We ran derived from harmonic phonons (r2SCAN+U, with PBEsol+U's Born charges) on orthorhombic perovskite NaCoF$_3$ and found that its harmonic volumetric heat capacity at 298 K (r2SCAN+U) is 3.10 MJ/(m³·K).